First-principles data

According to r²SCAN on r²SCAN+rVV10 geometries, a surface Mo atom (bonded to O and 10 Mo, and to 2 O of the adsorbate; 1.1 Å below the adsorbate-free surface's top heavy atom) beside reacted RuO4 (split into O3Ru (on Mo) and O (on Mo)) on Mo(110), with half a layer of O in threefold hollows (2×1) (coverage 0.89 per nm²) (remark: other products may be lower) has an atoms-in-molecules (AIM) charge on Mo in the ground state of 0.78 e and a Bader atomic charge q(Mo) in the core-hole final state, hole charge counted of 0.31 e.